{"formula": "CuAsO₂", "sg": "#2", "case": "two-dimensional crystal, 1L", "xc": "rVV10", "energy of formation [eV per atom]": -0.83}